DFT results

bare Ru(0001), tricarbonyl(trimethylenemethane)ruthenium adsorbed on a full inhibitor layer of methanesulfonic acid (bound by MeSO3H → CH3SO3* + ½ H2; 5.7 per nm²), 1.57 nm² cell by r²SCAN+rVV10 -> nearest-neighbour distance from the molecule's C to inhibitor H 2.66 Å, z-position of the precursor Ru relative to the top heavy atom of the undisturbed layer 3.3 Å, Bader charge of the adsorbate 0.00 e
amorphous SiO2 with 4.1×10¹⁴ OH/cm², tetrakis(tert-butoxo)hafnium adsorbed on a full inhibitor layer of bis(dimethylamino)dimethylsilane (bound by SiMe2(NMe2)2 + H* → SiC4H12N* + C2H7N; 2.1 per nm²), lateral cell area: 1.45 nm² by r²SCAN+rVV10 (remark: crowded by its periodic images; one patch of a glass that a learned potential made; the slab has a lower form) -> nearest-neighbour distance from the molecule's C to inhibitor H 2.79 Å, z-position of the precursor Hf relative to the top heavy atom of the undisturbed layer 2.9 Å, Bader charge of the adsorbate 0.00 e